Computed values

compound; symmetry; case; experiment; theory; remark; result
GeSi2S6; I-42d; -; -; r2SCAN+rVV10; -; magnetization M 0.0 μB per atom
Cu2ZnGeTe4; I-4; K_i defect; -; the study of a defect (r2SCAN, against HSE06's band edges); -; "formation energy of the defect with the Fermi level at mid-gap, under growth conditions that favour it 2.94 eV; interstitial E_f at E_F = E_g/2 (elemental chemical potential) 0.75 eV"
(100)-oriented LiIr4Al3 surface; I4/mmm; -; -; DFT (r2SCAN); on (100), O next to Al, Ir and Li, H to Ir and Li; energy of dissociatively adsorbed H2O with adjacent fragments, using the r²SCAN functional -2.15 eV
NaCuTe; P4/nmm; -; -; hybrid DFT (HSE06); -; calculated E_g (direct) 1.74 eV
(114)-oriented Fe3Ni12Ge surface; P4/mmm; -; -; DFT (r2SCAN); on (114), next to Fe and Ni; energy of dissociatively adsorbed H2O with adjacent fragments, using the r²SCAN functional -1.06 eV
Mg2FeF6; P42/mnm; -; -; r2SCAN+U, quasi-harmonic to first order; -; "average linear thermal expansion coefficient at 300 K (r2SCAN+U) 8.7 ppm/°C; average linear CTE (300–1000 K, r2SCAN+U) 10.7 ppm/°C; average Grüneisen parameter at 300 K (r2SCAN+U) 0.89; thermal pressure coefficient (∂P/∂T)_V at 300 K (r2SCAN+U) 2.69 MPa/K"
AcCuGa6; P4/mmm; -; -; DFT (r2SCAN); -; magnetization M 0.0 μB per atom
ilmenite sodium metabismuthate; -; -; density 6.5 g/cm³ (given as relative density); r2SCAN+rVV10; -; "density ρ 6.61 g cm⁻³; decomposition energy (negative if stable) -11 meV atom⁻¹; atomization energy per atom 3.77 eV atom⁻¹"
Sr2La2O5; Cmce; -; -; PBEsol, at the ground state's structure; -; Ce(III) 5d level depth below E_C (est.) 0.29 eV
(021)-oriented YSn2 surface; Cmcm; -; -; DFT (r2SCAN); -; E_vac − E_F 4.3 eV
(111)-oriented pyrochlore samarium zirconate surface; -; -; -; DFT (r2SCAN); -; surface energy per unit area 1.1 J/m2
Ru3Ge; P4/mmm; -; -; DFT (r2SCAN); -; calculated band-gap energy 0.0 eV